First-principles data

According to GGA-PBE, Al₃In₅O₁₂ (P1, #1) has a mixing energy relative to In₂O₃ and Al₂O₃ in the Pbcn structure of 28.32 meV per atom.